DFT results

1. Sr3In11 (C2/m), Sr-site La (12-fold site), 1 in every 6 substituted: HSE06 density of states within about 0.4 eV of the Fermi level 0.329 states/eV per atom
2. ordered Zr0.5Ti0.5Ag4 (C2/m): LDA density of states within about 0.4 eV of the Fermi level 0.471 states/eV per atom, energy of mixing from ZrAg4 and TiAg4 in the Immm structure 0.746 meV/atom
3. six-layer hexagonal BaRuO3, Ba-site Rb (site 1 of 2), 1 in every 6 substituted: r2SCAN+rVV10 density of states within about 0.4 eV of the Fermi level 0.641 states/eV per atom
4. Cu2C3S3 (P-1), Cu-site Cd (site 3 of 3), 1 in every 8 substituted: r2SCAN (remark: doubtful: the average over energy may be far from the value at the Fermi level itself, and can even change the other way) density of states within about 0.4 eV of the Fermi level 0.147 states/eV per atom
5. La5Sn3O (P6_3/mcm), O-site C, 1 in every 4 substituted: TM density of states within about 0.4 eV of the Fermi level 0.648 states/eV per atom
6. cubic BaFeO3, Fe-site Mn, 1 in every 7 substituted: PBEsol density of states within about 0.4 eV of the Fermi level 0.275 states/eV per atom, spin polarisation near the Fermi level 2.71 %, net spin moment of the cell 24.5 μB, largest spin moment on one atom 2.770 μB
7. AgAuSb2Te2 (Cm): LDA density of states within about 0.4 eV of the Fermi level 0.383 states/eV per atom
8. LaFe2Ga9 (P6/mmm), neutral Fe monovacancy, 24 atoms per supercell: PBEsol density of states within about 0.4 eV of the Fermi level 0.431 states/eV per atom